| compound | symmetry | case | method | energy difference ΔE with respect to the P4mm phase [meV/atom] |
|---|---|---|---|---|
| cubic barium metatitanate | Pm$\bar{3}$m | - | GGA-PBEsol | 4.08 |
| SrTiO3 | R3m | - | GGA-PBEsol | 0.06 |
| cubic lead(II) titanate | - | Pmmm initial structure | SevenNet-l3i5 (machine-learned potential) | 42.33 |